Computed values

When the (100) NbAu surface (Cmme) (slab thickness = 3.6 Å) is calculated with r2SCAN meta-GGA, the average DOS within approximately ±0.2 eV of the Fermi level is 0.714 states/eV per atom.
We ran mBEEF on a two-dimensional crystal of NiTe (R3m) (1-layer) and found that its average DOS within approximately ±0.2 eV of the Fermi level is 0.823 states/eV per atom.
We ran DFT (PBEsol) on the (100) Y6BS5 surface (C2/m) (slab thickness = 9.4 Å) and found that its average DOS within approximately ±0.2 eV of the Fermi level is 0.442 states/eV per atom.
We ran MS0 on the (100) HfNb2Si2 surface (P4/mbm) (slab thickness = 10.2 Å) and found that its average DOS within approximately ±0.2 eV of the Fermi level is 0.717 states/eV per atom.
We ran DFT-LDA on the (010) surface of BaCaZn (C2/m) (6.7 Å film) and found that its average DOS within approximately ±0.2 eV of the Fermi level is 0.777 states/eV per atom.
When La2PAs (R-3m) is calculated with LDA+SOC, the average DOS within approximately ±0.2 eV of the Fermi level is 0.111 states/eV per atom.
When the (010) Zr2Ti3N5 surface (Immm) (slab thickness = 8.8 Å) is calculated with SG4, the average DOS within approximately ±0.2 eV of the Fermi level is 0.506 states/eV per atom.
We ran DFT (PBEsol) on the (101) BaIr2Sn2 surface (I4/mmm) (slab thickness = 8.3 Å) and found that its average DOS within approximately ±0.2 eV of the Fermi level is 0.467 states/eV per atom.
We ran r2SCAN meta-GGA on the (10-10) Ca2Cu3Zn surface (P6_3/mmc) (slab thickness = 13.8 Å) and found that its average DOS within approximately ±0.2 eV of the Fermi level is 0.533 states/eV per atom.
When the (11-20) YAuSi surface (P6_3mc) (slab thickness = 6.4 Å) is calculated with HSE06 hybrid DFT (remark: doubtful), the average DOS within approximately ±0.2 eV of the Fermi level is 0.250 states/eV per atom.
When La2Sb (P4/nmm) is calculated with r2SCAN+SOC, the average DOS within approximately ±0.2 eV of the Fermi level is 1.023 states/eV per atom.
When the (100) surface of Mo5Ag (C2/m) (7.7 Å film) is calculated with r2SCAN meta-GGA, the average DOS within approximately ±0.2 eV of the Fermi level is 0.745 states/eV per atom.
We ran DFT (PBEsol) on the (11-20) Y3PS2 surface (P-3m1) (slab thickness = 7.8 Å) and found that its average DOS within approximately ±0.2 eV of the Fermi level is 0.482 states/eV per atom.
When the (0001) MnAu3 surface (P6_3/mmc) (slab thickness = 9.4 Å) is calculated with HSE06 hybrid DFT (remark: not the ground state; doubtful), the average DOS within approximately ±0.2 eV of the Fermi level is 0.373 states/eV per atom and the degree of spin polarisation around EF is 5.12 %.
We ran HSE06 hybrid DFT on the (001) Pd6Au5Al surface (Immm) (slab thickness = 6.2 Å) and found that its average DOS within approximately ±0.2 eV of the Fermi level is 0.253 states/eV per atom.
When Pt4PdZn5 (P4/mmm) is calculated with DFT (PBEsol), the average DOS within approximately ±0.2 eV of the Fermi level is 0.221 states/eV per atom, the Hill shear modulus is 70.87 GPa, the Young's modulus E in the Hill approximation is 189.8 GPa, the second-order elastic constant C11 is 321.4 GPa, the second-order elastic constant C12 is 105.5 GPa and the second-order elastic constant C13 is 170.5 GPa.